r2SCAN gives Pd dopant at the fcc-Cu Σ17[001](410) STGB (solute coverage of one atom per 0.79 nm²) (remark: not checked against measurements) a free-surface segregation energy from a substitutional site in bulk Cu (negative if bound) (solute at its most stable site on either fracture surface) of -0.14 eV.
HSE06 gives interstitial Zr in monoclinic ZrO2 (space group P21/c) (net spin 0 μB at charge 0 and 1 μB at charge -1, in a metastable form at charge 0) (remark: such values missed their lab check) a relaxation energy (charge 0, from the geometry of charge -1) of 0.67 eV.
r²SCAN on HSE06 geometries gives a substitutional B impurity at the Al site neighboring a substitutional Be impurity at the Al site in w-AlN (charge 0, spin 1/2, about C1 symmetry, nucleus: Al with 4 N at 1.88 to 1.93 Å, 4.3 Å from the atom with the most spin) a quadrupole coupling eQVzz/h of ²⁷Al of 2.33 MHz and a net spin on the atom (in its Voronoi cell) of 0.011 electrons.
r²SCAN+rVV10 predicts that an Al atom (bonded to 2 C and Cl, and to F of the surface) of intact adsorbed AlMe2Cl on amorphous SiO2 with 4.1 F atoms/nm² (θ = 0.69 nm⁻²) (remark: one small patch, and a learned potential made the glass; the surface is metastable, as it has a lower form; at best metastable, as a reacted form is lower) has a shortest bond length Al-C of 1.94 Å, a longest bond length Al-C of 1.95 Å, a bond length Al-Cl of 2.15 Å, a bond length Al-F (to the surface) of 2.13 Å and a height above the adsorbate-free surface's top heavy atom of 0.0 Å.
CCSD(T)//ωB97X-D3(BJ) predicts that the gas-phase protolysis Ir(OH)2F4 + H2O → Ir(OH)3F3 + HF (remark: the same calculation in ωB97M-V missed its lab check on activation energies; strong spin-orbit coupling is left out; its basis overbinds saddles with such heavy atoms, so the barrier is probably too low) has an activation enthalpy at 298 K (from separated reactants, quartet path) of 156.7 kJ/mol.
DD-r²SCAN predicts that In on Si's site next to interstitial Cr in diamond cubic Si (space group Fd-3m) (in its lowest form at each charge) has a lowest principal value of the elastic dipole (positive if it expands the crystal) (charge 0) of 10.5 eV, a middle principal value of the elastic dipole (positive if it expands the crystal) (charge 0) of 10.5 eV and a highest principal value of the elastic dipole (positive if it expands the crystal) (charge 0) of 13.2 eV.
rev-vdW-DF2 gives solid Pb(C14H23)2 (C14H23 has SMILES CC(C)c1cc(C(C)C)c(C(C)C)[cH-]1) (molecular crystal, space group P-1, 1 formula unit per primitive cell) (remark: this method missed its lab check on differences between like compounds; this functional's sublimation energies depend on the pseudopotentials) a static sublimation energy (no vibrations) of 157.0 kJ/mol, a sublimation enthalpy at 298 K of 153.6 kJ/mol, an energy to separate the crystal into unrelaxed molecules of 163.4 kJ/mol and an energy change of a free molecule on relaxing from its shape in the crystal of -6.5 kJ/mol.
DD-r²SCAN gives a substitutional N impurity at the O site neighboring the Zn self-interstitial in B4 ZnO (ground-state configuration in each charge state) (remark: not checked against measurements) a relaxation volume (charge +2, Fermi level at the valence band top) of 16.3 Å³, a relaxation volume (charge +2, Fermi level at the conduction band bottom) of 21.2 Å³, a slope of the formation energy with tensile biaxial strain in the (001) plane (charge +2, Fermi level at the valence band top) of -217 meV/%, a slope of the formation energy with tensile strain under uniaxial stress along [100] (charge +2, Fermi level at the valence band top, minimum over orientations) of -72 meV/% and a slope of the formation energy with tensile strain under uniaxial stress along [100] (charge +2, Fermi level at the valence band top, maximum over orientations) of -51 meV/%.
HSE06 gives a substitutional Cd impurity at the Ga site neighboring a substitutional Cd impurity at the Ga site in zinc-blende GaP (space group F-43m, #216) (charge -1, spin 1/2, about C2v symmetry, nucleus: Cd with 4 P at 2.48 to 2.52 Å, part of the defect, 2.52 Å from the atom with the most spin, mean of 2 alike) (remark: the isotropic part lacks core polarization) a principal ¹¹¹Cd hyperfine value (smallest in size) of 81.8 MHz, a principal ¹¹¹Cd hyperfine value (middle in size) of 155 MHz and a principal ¹¹¹Cd hyperfine value (largest in size) of 169 MHz.
HSE06 predicts that a substitutional vanadium impurity at the Si site neighboring the C self-interstitial in 4H-SiC (4H polytype, charge 0, spin 1/2, on the quasi-cubic site of Si, about Cs symmetry, nucleus: Si with 4 C at 1.86 to 1.90 Å, 3.11 Å from the atom with the most spin, mean of 2 alike) (remark: the isotropic part lacks core polarization) has a principal ²⁹Si hyperfine value (smallest in size) of -22.8 MHz, a principal ²⁹Si hyperfine value (middle in size) of -23.4 MHz and a principal ²⁹Si hyperfine value (largest in size) of -27.6 MHz.
LAK on r²SCAN geometries gives titanium-doped InP (F-43m) with a dopant concentration of 6.1×10²⁰ atoms/cm³ (3.12% of the indium replaced) (neutral dopants repeated periodically, r2SCAN-rVV10 lattice constants of the undoped host, site symmetry -42m, SOC neglected) (remark: not checked against measurements; another form is close in energy, and other methods may prefer it) a calculated mean energy of the lowest majority-spin Ti d level in the gap (above the valence band edge) of 0.80 eV, a calculated bottom of the lowest majority-spin Ti d level in the gap (above the valence band edge) of 0.77 eV, a calculated top of the lowest majority-spin Ti d level in the gap (above the valence band edge) of 0.84 eV, a filling of the lowest majority-spin Ti d level in the gap of 100 % and a share on Ti of the lowest majority-spin Ti d level in the gap of 78 %.
HSE06 predicts that a substitutional La impurity at the Hf site neighboring a substitutional La impurity at the Hf site in ferroelectric orthorhombic HfO2 (ground-state configuration in each charge state) (remark: not checked against measurements) has a change in formation energy at a hydrostatic volume change of -1.5% (charge 0) of 565 meV, a change in formation energy at a hydrostatic volume change of +1.5% (charge 0) of -561 meV, a change in formation energy at -2% biaxial strain in the (001) plane (charge 0) of 986 meV, a change in formation energy at +2% biaxial strain in the (001) plane (charge 0) of -968 meV, a change in formation energy at -1% strain under uniaxial stress along [100] (charge 0) of 138 meV and a change in formation energy at +1% strain under uniaxial stress along [100] (charge 0) of -140 meV.
HSE06 predicts that a substitutional Pt dopant in Ge-I (at the measured lattice, charge +1, spin 1/2, about C3v symmetry, nucleus: Ge with 1 Pt at 2.41 Å and 3 Ge at 2.44 to 2.48 Å, 2.41 Å from the atom with the most spin, mean of 3 alike) (remark: sensitive to the k-mesh; rough, as it's sensitive to the k-mesh; the isotropic part lacks core polarization) has a principal ⁷³Ge hyperfine value (smallest in size) of -2.84 MHz, a principal ⁷³Ge hyperfine value (middle in size) of -3.48 MHz and a principal ⁷³Ge hyperfine value (largest in size) of -7.61 MHz.
r²SCAN+rVV10//rev-vdW-DF2 gives CH2CHNCH2 adsorbed on Al-terminated Ni2Al3(10-11) (remark: the same calculation in rev-vdW-DF2 missed its lab check) an adsorption energy (negative if bound) of -3.48 eV and a formation energy (against CH4(g), NH3(g) and H2(g)) of 2.16 eV.
RPBE on rescaled r²SCAN geometries predicts that O migration by the interstitial mechanism in Ti2CN (space group I41/amd) (at rest O takes a site of N and pushes that atom out) (remark: not checked against measurements; the lowest interstitial has a host atom off its site, which may take a high barrier to reach; in the undisturbed crystal it would dissolve less, bind to vacancies much more strongly and perhaps move faster; reaching this path from the most stable site may cost more) has a migration barrier for diffusion in three dimensions (without zero-point energy) of 1.95 eV and a migration barrier for diffusion in three dimensions (with zero-point energy from r2SCAN) of 1.96 eV.
HSE06 on r²SCAN+rVV10 geometries gives ZnO in the flat-layer P6_3/mmc-type hexagonal structure (planarity imposed), 25% of cation sites occupied by Ca (+2% biaxial strain relative to the wurtzite phase's (0001) plane, one Zn36Ca12O48 SQS cell) (remark: not checked against measurements) a highest filled level relative to the wurtzite film's (aligned at the anions) of 0.02 eV and a lowest empty level relative to the wurtzite film's (aligned at the anions) of 0.28 eV.
r2SCAN gives zinc and molybdenum co-doped ZrO2, monoclinic P21/c polymorph, 6.25% and 6.25% of cation sites respectively (cell and ions relaxed to zero stress, single Zr28Zn2Mo2O64 SQS cell) (remark: not checked against measurements) an energy relative to the polar Pca21 phase of -41.4 meV per formula unit.
r2SCAN predicts that an interstitial O2 molecule in amorphous In-Ga oxide (In:Ga = 1:5) (charge -2, as a peroxide ion, with O bonded to Ga at 2.01 Å, Ga at 2.01 Å, and O bonded to Ga at 1.96 Å, Ga at 2.08 Å) (remark: a learned potential made the glass) has a O-O bond length of 1.476 Å, a highest harmonic wavenumber of the defect's atoms, with the host held of 857 cm-1 and a mean Bader charge of that O of -0.71 e.
HSE06 on r²SCAN geometries predicts that an O atom (of a hydroxyl; neighbours Ga at 1.88 Å (which has 4 O), Zn at 1.99 Å (4 O); H at 0.985 Å; 0.99 Å from the defect) at interstitial H (charge -1; as a hydroxyl; nearest metals Zn at 2.4 Å, Ga at 2.5 Å, Ga at 2.6 Å, Zn at 2.6 Å and Ga at 2.9 Å) in amorphous gallium-zinc oxide (1:1 Ga:Zn) (remark: such values missed their lab check; a learned potential made the glass; metals trap two of the electrons) has a quadrupole coupling C_Q of ¹⁷O of 6.75 MHz and a field-gradient asymmetry η of 0.75.
r²SCAN+rVV10 gives tetragonal P4mm BaTiO3 (001) grown on a SrO-terminated SrRuO3(001) bottom electrode and capped with a Pd(001) top electrode, in short circuit (17 cation planes thick, ending in TiO2, cubic perovskite SrRuO3 and fcc Pd strained to fit the film, abrupt single-domain model, polarized away from the top interface, reached by spontaneous reversal from the opposite polarity, planes counted from the interface that the polarization points away from) (remark: not checked against measurements) a mean cation Bader charge in cation plane 13 of 2.29 e, a mean cation Bader charge in cation plane 14 of 1.56 e, a mean cation Bader charge in cation plane 15 of 2.29 e, a mean cation Bader charge in cation plane 16 of 1.56 e and a mean cation Bader charge in cation plane 17 of 2.28 e.
harmonic transition-state theory on r²SCAN+rVV10//rev-vdW-DF2 predicts that H2O* → OH* + H* on Rh(211) at a MeCp precoverage of 1.7 nm⁻² (supercell area of 1.78 nm²) (remark: the same calculation in rev-vdW-DF2 missed its lab check on clean surfaces' barriers; the layer has a lower arrangement that the search missed; counts from the reactant's rearranged layer; the slab's lower magnetic state isn't used) has a log10 of the backward rate constant in s⁻¹ (300 °C, per site at unit coverages) of 1.0.
PBEsol ΔSCF on HSE06 geometries gives a Si atom (bonded to 2 O at 1.70 to 1.72 Å and 2 Si at 2.34 to 2.36 Å; 4.4 Å from the defect's centre; 0.6 Å into the Si from the interface) at interstitial H (charge +1; 1.5 Å into the amorphous Al2O3 from the interface) in a stack of Al2O3 film on the Si(001) substrate (remark: atoms' shifts narrowly missed their lab check; one small model of the interface; the frozen core made Si's shifts 12% too large in test molecules) a core-level Si 2p binding-energy shift (relative to the same atom without the defect) of 0.20 eV, an initial-state part of the Si 2p shift (relative to the same atom without the defect) of 0.28 eV and a final-state (screening) part of the Si 2p shift (relative to the same atom without the defect) of -0.08 eV.
r²SCAN on HSE06 geometries predicts that a substitutional F impurity at the O site neighboring a substitutional N impurity at the O site in corundum (Al2O3) (charge +1, spin 1/2, about C1 symmetry, nucleus: O with 4 Al at 1.87 to 1.97 Å, 2.65 Å from the atom with the most spin) (remark: in a test radical the isotropic part was over 25% off the all-electron value) has an isotropic ¹⁷O hyperfine coupling a of -5.65 MHz and an axial ¹⁷O hyperfine coupling b (A∥ = a + 2b) of -4.18 MHz.
rev-vdW-DF2 gives the reaction H2* + Br* → HBr* + H* on Si/Ti-terminated C54-TiSi2(131) (axes a < b < c) (remark: not checked against measurements) a reaction energy (each species adsorbed separately) of 1.56 eV.